With HSE06 ΔSCF on r2SCAN+rVV10 geometries, we obtain for an N atom (in a molecule with no bond to the surface; bonded to 2 H and C; accepting an H bond from N, donating 2 H bonds to N) of intact adsorbed aniline on amorphous Si3N4 with 4.3 NH2 and 4.3 NH per nm² (coverage 0.86 per nm²) (remark: its lab check passed, but had no case like this; one small patch, and a learned potential made the glass; the surface is metastable, as it has a lower form) a N 1s BE (vs. E$_{vac}$ of the adsorbate-free surface, one-point calibration to experiment) of 402.84 eV and a N 1s binding energy shift relative to the substrate peak of 1.77 eV.
Calculations on an N atom (bonded to 1 H at 1.03 Å and 3 Si at 1.88 to 1.90 Å; bonded to the added H; 0.8 Å into the 4H-SiC from the interface) at interstitial H (charge +1; at the interface) in a stack of 4H-SiC(11$\bar{2}$0) surface covered with nitrided SiO$_{2}$ with r2SCAN ΔSCF on HSE06 geometries (remark: atoms' shifts narrowly missed their lab check; one small model of the interface) yield a binding-energy separation between the N 1s core level and the 4H-SiC VBM (calibrated with one measured line) of 399.21 eV.
With r2SCAN ΔSCF on r2SCAN+rVV10 geometries, we obtain for a surface N atom (bonded to 3 Ga, and to C of the adsorbate; 0.1 Å below the adsorbate-free surface's top heavy atom) beside intact adsorbed W(CO)6 on bare GaN(10-10) (coverage 1.01 per nm²) (remark: its lab check passed, but had no case like this; at best metastable, as a reacted form is lower) a N 1s BE (vs. E$_{vac}$ of the adsorbate-free surface, one-point calibration to experiment) of 402.90 eV, a N 1s binding energy shift relative to the substrate peak of 1.11 eV, a N 1s initial-state shift vs. the substrate line of 0.81 eV and a relaxation contribution to the N 1s chemical shift with respect to the substrate peak of 0.30 eV.
Calculations on an N atom (in a molecule with no bond to the surface; bonded to C and W; one of 2 alike) of intact adsorbed W(NtBu)2(NMe2)2 on hydroxyl-covered (0001) face of alpha-Al$_{2}$O$_{3}$ bearing 15.3 bridged OH groups per square nanometre (surface coverage 0.73 nm⁻²) with PBEsol ΔSCF on r2SCAN+rVV10 geometries (remark: its lab check passed, but had no case like this) yield a N 1s BE (vs. E$_{vac}$ of the adsorbate-free surface, one-point calibration to experiment) of 401.61 eV.
Calculations on an N atom (in H3N2; bonded to 2 H and N, and to Cu of the surface) of the adsorbed product of the step N2H4 → NHNH2* + H* (N2H4 dissociates at a bond to H) on adsorbate-free Cu(110) (surface coverage 0.93 nm⁻²) with PBEsol ΔSCF on r2SCAN+rVV10 geometries (remark: the product may have lower forms) yield a N 1s core-level binding energy relative to E$_{F}$ (calibrated against one experimental peak) of 400.33 eV.
Calculations on an N atom (bonded to 2 H and C, and to Si of the surface; donating an H bond to O) of intact adsorbed (3-aminopropyl)triethoxysilane on dehydrated amorphous SiO$_{2}$ with strained, exposed Si sites and 1.4 free OH/nm² (surface coverage 0.69 nm⁻²) with PBEsol ΔSCF on r2SCAN+rVV10 geometries (remark: its lab check passed, but had no case like this; one small patch, and a learned potential made the glass; the surface is metastable, as it has a lower form) yield a N 1s BE (vs. E$_{vac}$ of the adsorbate-free surface, one-point calibration to experiment) of 406.91 eV.
With RPBE ΔSCF on r2SCAN+rVV10 geometries, we obtain for a surface N atom (bonded to H and 3 Ti, and to Al of the adsorbate; donating an H bond to N; 0.2 Å above the adsorbate-free surface's top heavy atom) beside intact adsorbed AlEt3 on (111) surface of TiN with a full NH overlayer where the next nitrogen layer would lie (surface coverage 1.08 nm⁻²) (remark: its lab check passed, but had no case like this; an idealized termination) a N 1s core-level binding energy relative to E$_{F}$ (calibrated against one experimental peak) of 396.89 eV and a N 1s binding energy shift relative to the substrate peak of -0.33 eV.
With PBEsol ΔSCF on r2SCAN+rVV10 geometries, we obtain for an N atom (bonded to 2 C and Hf; one of 3 alike) of intact adsorbed Hf(NEtMe)4 on fluorinated ($\bar{1}$11) face of monoclinic-phase HfO$_{2}$ carrying 18.3 fluorine atoms per square nanometer (surface coverage 0.76 nm⁻²) (remark: its lab check passed, but had no case like this; the surface is metastable, as it has a lower form; a bond of the surface opens) a N 1s BE (vs. E$_{vac}$ of the adsorbate-free surface, one-point calibration to experiment) of 403.84 eV.
With HSE06 ΔSCF on r2SCAN+rVV10 geometries, we obtain for an N atom (bonded to 3 C, and to Zr of the surface) of intact adsorbed NEt3 on OH-terminated m-ZrO$_{2}$($\bar{1}$11) (4.5 bridging OH nm⁻²) (surface coverage 0.75 nm⁻²) (remark: its lab check passed, but had no case like this) a N 1s BE (vs. E$_{vac}$ of the adsorbate-free surface, one-point calibration to experiment) of 404.08 eV.
With HSE06 ΔSCF on r2SCAN+rVV10 geometries, we obtain for an N atom (in C11H24N3Zr; bonded to 2 C and Zr; N-C 1.44 to 1.45 Å, N-Zr 2.02 Å) of reacted ZrCp(NMe2)3 (turned into C11H24N3Zr (with H from the slab, on O)) on hydroxylated anatase TiO$_{2}$(001) at a terminal OH coverage of 4.7 nm⁻² (surface coverage 0.78 nm⁻²) (remark: its lab check passed, but had no case like this; the real surface's full reconstruction is left out; other products may be lower) a N 1s BE (vs. E$_{vac}$ of the adsorbate-free surface, one-point calibration to experiment) of 402.86 eV.
Calculations on an N atom (in C16H41HfN4; bonded to 2 C and Hf; one of 3 alike) of reacted Hf(NEt2)4 (turned into C16H41HfN4 (with H from the slab, on O)) on silicon (100) surface (2×1) whose dimers each carry one hydrogen atom and one OH group, with all the groups on the same side of the row (surface coverage 0.42 nm⁻²) with HSE06 ΔSCF on r2SCAN+rVV10 geometries (remark: its lab check passed, but had no case like this; the surface is metastable, as it has a lower form; other products may be lower) yield a N 1s BE (vs. E$_{vac}$ of the adsorbate-free surface, one-point calibration to experiment) of 402.09 eV.
With RPBE ΔSCF on r2SCAN+rVV10 geometries, we obtain for an N atom (bonded to C and W) of intact adsorbed W(NtBu)2(NMe2)2 on clean (001)-oriented C54 TiSi$_{2}$ surface (surface coverage 0.64 nm⁻²) (remark: its lab check passed, but had no case like this; the thin slab distorts; the surface is metastable, as it has a lower form; partly dissociated, with a bond stretched by over 18%; a bond of the surface opens) a N 1s core-level binding energy relative to E$_{F}$ (calibrated against one experimental peak) of 396.61 eV.
With HSE06 ΔSCF on r2SCAN+rVV10 geometries, we obtain for an N atom (in C4H13N2OTi; bonded to 2 C and Ti) of the adsorbed product of the step O-Ti(NMe2)3* + H2O → O-Ti(NMe2)2(OH)* + HNMe2 (earlier: Ti(NMe2)4 binds at O-H and loses NMe2 as HNMe2) on a-InGaZnO$_{4}$ (6.9 OH/nm²) (surface coverage 0.86 nm⁻²) (remark: its lab check passed, but had no case like this; one small patch, and a learned potential made the glass; the surface is metastable, as it has a lower form; the product may have lower forms) a N 1s BE (vs. E$_{vac}$ of the adsorbate-free surface, one-point calibration to experiment) of 402.79 eV.
Calculations on an N atom (bonded to 2 C and Zr) of intact adsorbed Zr(NEtMe)4 on adsorbate-free Ru(0001) (surface coverage 0.63 nm⁻²) with PBEsol ΔSCF on r2SCAN+rVV10 geometries (remark: its lab check passed, but had no case like this; the hole is probably overscreened in this small cell; a charge-transfer final state, so the main line may lie higher) yield a N 1s core-level binding energy relative to E$_{F}$ (calibrated against one experimental peak) of 397.90 eV.
Calculations on an N atom (in C9H24HfN3; bonded to 2 C and Hf, and to Al of the surface; one of 2 alike) of reacted Hf(NEtMe)4 (split into C9H24HfN3 (on Al and N) and C3H8N (on Al)) on AlN(10$\bar{1}$0) (clean surface) (surface coverage 0.59 nm⁻²) with HSE06 ΔSCF on r2SCAN+rVV10 geometries (remark: its lab check passed, but had no case like this; other products may be lower) yield a N 1s BE (vs. E$_{vac}$ of the adsorbate-free surface, one-point calibration to experiment) of 403.57 eV and a N 1s binding energy shift relative to the substrate peak of 2.45 eV.
Calculations on an added N atom (bonded to 1 H at 1.03 Å, 1 Ga at 1.92 Å, 1 Zn at 2.02 Å and 2 Al at 2.08 to 2.20 Å; 0.3 Å into the amorphous InGaZnO4 from the interface) at N on O's site with added H (charge 0; 0.7 Å into the amorphous InGaZnO4 from the interface) in a stack of amorphous Al$_{2}$O$_{3}$ on an amorphous InGaZnO$_{4}$ substrate with PBEsol ΔSCF on HSE06 geometries (remark: atoms' shifts narrowly missed their lab check; one small model of the interface; includes a wider rearrangement of the stack) yield a N 1s core level to amorphous InGaZnO$_{4}$ VBM energy separation (calibrated to one measured peak) of 395.89 eV.